Q: What does r2SCAN meta-GGA give for Sn4Ge7Si (P3m1)?
A: The volume is 26.5 Å³/atom.